First-principles data

## (100)-oriented CoPtNi surface (P4/nmm), 6.6 Å slab
GGA-PBEsol results
vacuum work function: 4.76 eV

## CuSn4 (Ccce), (110) surface, 8.3 Å film
r2SCAN meta-GGA results
vacuum work function: 4.16 eV

## Ag (R-3m), (0001) surface, 14.0 Å film
PBE+D3 results
vacuum work function: 4.42 eV
measured: Ag (Fm-3m): work function 4.3 eV (approximate)

## TaMoSe₄ (Cm), atomically thin sheet, number of layers: 2
DFT-LDA results
vacuum work function: 5.70 eV

## BC₃₁, atomically thin sheet
GGA-PBE results
vacuum work function: 4.94 eV

## (110)-oriented InLiO surface (P4/mmm), 6.4 Å slab
PW91 results
vacuum work function: 3.85 eV

## (100)-oriented NiSi surface (Pmmn), 13.3 Å slab
r2SCAN meta-GGA results
vacuum work function: 4.85 eV
measured: NiSi (Pnma): work function 4.84 eV (approximate value)

## (110)-oriented TiCrN₂ surface (P4/mmm), 8.3 Å slab
GGA-PBEsol results
vacuum work function: 3.41 eV

## CrSiTe3, neutral Si-on-Cr antisite in a sheet, 30-atom cell
LDA+U results
vacuum work function: 4.83 eV

## (101̄0)-oriented TaNb₂C₃ surface (P3̄m1), 5.5 Å slab
GGA-PBE results
vacuum work function: 4.02 eV

## (100)-oriented Nb₂CTe surface (Imm2), 8.0 Å slab
GGA-PBEsol results
vacuum work function: 4.37 eV

## Ge₂SbAlSe₅ (P3m1), atomically thin sheet, number of layers: 2
DFT-LDA results
remark: doubtful
vacuum work function: 4.36 eV

## PbLi2Sn (Fm-3m), (110) surface, 7.4 Å film
GGA-PBEsol results
vacuum work function: 4.01 eV

## NbWGe2Si2, (100) film, about 12 Å thick (on the ordered crystal's own axes)
rev-vdW-DF2 results
vacuum work function: 4.65 eV

## (100)-oriented ordered W₀.₅Mo₀.₅Si₂ surface (C2/m), 3.9 Å slab
GGA-PBE results
vacuum work function: 4.45 eV

## (110)-oriented FePtNi₂ surface (Pmmm), 6.4 Å slab
r2SCAN meta-GGA results
vacuum work function: 5.07 eV